Computed values

compound, symmetry, case, method, remark, result
InPdLi2, "F-43m, #216", -, WC, -, density of states at the Fermi level 0.383 states/eV per atom; mean Fermi velocity 8.665 10⁵ m/s
Co2CaSrO5, "Pmmm, #47", biaxially strained by -2.4% in the (001) plane, PBEsol, -, lattice constant a 3.496 Å; lattice constant b 5.238 Å; lattice constant c 5.485 Å; density 5.383 g/cm³; mean distance to the nearest neighbour 1.961 Å; shortest distance from O to its first shell of neighbours 1.748 Å
ZrGeO4, Pmn21, -1.5% biaxial strain in the (100) plane, r2SCAN, -, lattice constant a 3.132 Å; lattice constant b 9.193 Å; lattice constant c 4.544 Å; density 5.784 g/cm³; mean distance to the nearest neighbour 1.925 Å; shortest distance from Zr to its first shell of neighbours 2.042 Å
ordered Sc0.5Al0.5N, "I4_1/amd, #141", -, PBE, -, density 4.085 g/cm³; mean distance to the nearest neighbour 2.046 Å; lattice constant a 4.399 Å; lattice constant c 8.397 Å; shortest distance from Al to another atom 1.995 Å
CuIn4, C2/m, -, PW91, -, density of states within about 0.2 eV of the Fermi level 0.442 states/eV per atom
In3Ga2AlN6, P3m1, -, PBEsol, doubtful: the differences between the cells may be largely numerical noise or rounding, hole mass (harmonic mean over directions) 0.249 m_e
Ni8CoFe3, "Pmmm, #47", biaxially strained by -0.75% in the (100) plane, EAM (force field), -, volume 11.1 Å³/atom
Ga3PAsSb, Cm, -, HSE06, -, calculated band gap 1.29 eV
MgCoGeO4, Imma, -, HSE06, -, net moment 0.00 μB/atom
Sb4OSe4Te, "Cm, #8", -, PBE+D3(BJ), -, shortest distance from Te to its first shell of neighbours 2.935 Å; longest distance from Te to its first shell of neighbours 3.457 Å
Al4NiRhRuCu, "Pmm2, #25", -, PBEsol, -, volume 12.8 Å³/atom
rock-salt LaS, "Fm-3m, #225", biaxially strained by +2% in the (001) plane, PBEsol, -, density of states within about 0.2 eV of the Fermi level 0.616 states/eV per atom; mean Fermi velocity 6.492 10⁵ m/s